GAM predicts that Cu substituting for Al (site 2 of 2) in rhombohedral Al4C3 [R-3m] (1 in 16) has a substitution energy of 2.0 eV.